Calculated properties

Task: estimate the optB88-vdW//rev-vdW-DF2 result for Ir(CH2CHCH2)3 adsorbed on the Ir(211) surface precovered with 7.7 × 10^14 NH/cm² (1.82 nm² of surface per periodic cell) (remark: a rough estimate, and no saddle).
Answer: barrier to passage of the molecule through the surface layer, measured from the gas phase 0.06 eV

Task: estimate the r²SCAN result for vacancy-assisted hafnium migration in IrSi [Pnma] (Ir sublattice, paired with V_Ir, lattice parameters b < a < c, rich limits at the elemental references or the onset of spontaneous vacancy formation, other compounds not considered) (remark: this method missed its lab check; diffusion in real samples may be far faster).
Answer: activation energy for diffusion including vacancy formation in the iridium-rich limit 4.27 eV and activation energy for diffusion including vacancy formation in the silicon-rich limit 2.81 eV

Task: estimate the collision-limit rate theory on PW6B95-D3(BJ)//ωB97X-D3(BJ) result for the gas-phase reaction Hf(NH2)3I + NH3 → Hf(NH2)4 + HI (remark: the same calculation in ωB97M-V missed its lab check on rates; no saddle was found, and the real rate may be far lower).
Answer: log10 of an upper limit on the rate constant (cm³ molecule⁻¹ s⁻¹) at 100 °C in the high-pressure limit -23.6, log10 of an upper limit on the rate constant (cm³ molecule⁻¹ s⁻¹) at 200 °C in the high-pressure limit -20.4, log10 of an upper limit on the rate constant (cm³ molecule⁻¹ s⁻¹) at 300 °C in the high-pressure limit -18.3 and log10 of an upper limit on the rate constant (cm³ molecule⁻¹ s⁻¹) at 400 °C in the high-pressure limit -16.9

Q: What does DD-PBE0 on HSE06 geometries give for Ga on Sn's site next to Ga on Sn's site in rutile SnO2 [P42/mnm] (charge -1, spin 1/2, about Cs symmetry, nucleus: Ga with 6 O at 1.92 to 2.17 Å, part of the defect, 2.17 Å from the atom with the most spin)?
A: The ⁶⁹Ga nuclear quadrupole coupling eQV_zz/h is -10.7 MHz and the ∫(ρ↑ − ρ↓) dV over the atom's Voronoi cell is -0.006 electrons.